First-principles data

[HSE06+rVV10 on r²SCAN+rVV10 geometries] single Re atom on free-standing graphene with a divacancy whose rim is decorated with one H on each of its 4 atoms (remark: the same calculation in r2SCAN+rVV10 missed its lab check; a second code binds it more weakly; a lower state that displaces an atom of the sheet isn't counted): binding energy (at its deepest site, against the free atom, positive if bound) = 2.49 eV
[PBE0-D3(BJ) on r²SCAN+rVV10 geometries] porous organosilicate glass (SiCOH) with two methyl groups to three Si (modelled as Si27C18O45H54), one CO molecule, at one cell's bottleneck, centred 3.02 Å from the nearest atom of the undisturbed glass, closest contact O to H 2.97 Å (remark: not checked against measurements; the glass is a bond-switching model; a lower path may be missing; the top is approximate, as no saddle converged): barrier to permeation (highest point of the easiest path through the glass, relative to the free gas) = -0.13 eV, barrier to diffusion (highest point of the easiest path through the glass, relative to the lowest site) = 0.09 eV
[rev-vdW-DF2//r²SCAN+rVV10] Al(tBu)3 adsorbed on α-cristobalite SiO2(101) with 4.9 single silanols per nm², coverage 0.61 × 10¹⁴ cm⁻², molecular state (remark: the same calculation in r2SCAN+rVV10 missed its lab check): adsorption energy (negative if bound) = -1.29 eV
[scalar-relativistic PBE0] an isolated pair of neutral Ge and Kr atoms, lowest electronic state found, relative to the separate atoms (remark: not checked against measurements): interaction energy (0.25 Å apart) = 11642.8 eV, interaction energy (0.3 Å apart) = 7507.7 eV, interaction energy (0.35 Å apart) = 5016.8 eV, interaction energy (0.4 Å apart) = 3510.9 eV, interaction energy (0.45 Å apart) = 2506.5 eV, interaction energy (0.5 Å apart) = 1831.8 eV
[r²SCAN+rVV10] slab model of the cubic HfO2 (111) surface (Fm-3m, free-standing, 5 cation layers), at +3% biaxial strain, bare, held to its symmetry (remark: not checked against measurements; keeps its phase only while its symmetry is held): spacing between cation layers 1 and 2 (counted from the surface, mean of both faces) = 2.766 Å, spacing between cation layers 2 and 3 (counted from the surface, mean of both faces) = 2.820 Å
[r²SCAN ΔSCF on r²SCAN+rVV10 geometries] clean (001)-oriented C54 TiSi2 surface, surface Ti atom (bonded to 8 Si, and to In of the adsorbate; 0.1 Å below the adsorbate-free surface's top heavy atom) beside reacted InMe3 (split into C2H6In (on Si and Ti) and CH3 (on Si)), surface coverage 0.64 nm⁻² (remark: its lab check passed, but had no case like this; the thin slab distorts; the surface is metastable, as it has a lower form; its calibration, in a metal, may not carry over; other products may be lower): core-level Ti 2p3/2 binding energy (from the Fermi level, calibrated to one measured line) = 453.83 eV
[r²SCAN with HSE06 band edges + a polaron self-interaction correction] zinc-blende carborundum, rhodium incorporated on the silicon sublattice, dopant-favourable growth limit, (Δμ_Rh, Δμ_Si) = (-1.1, -0.59) eV with respect to the elements (remark: not checked against measurements): formation energy with Fermi level at valence band top (charge 0) = 4.60 eV
[HSE06 + transition-state theory with r²SCAN prefactors] O-site vacancy in 3:1 In:Ga amorphous oxide (cation atomic ratio), number of atoms: 180, sample index: 2 (remark: a learned potential made the glass; not checked against measurements): log10 of the defect's diffusivity in cm²/s (charge +2, at 100 °C) = -23.9, log10 of the defect's diffusivity in cm²/s (charge +2, at 200 °C) = -19.0, log10 of the defect's diffusivity in cm²/s (charge +2, at 300 °C) = -15.8, log10 of the defect's diffusivity in cm²/s (charge +2, at 400 °C) = -13.5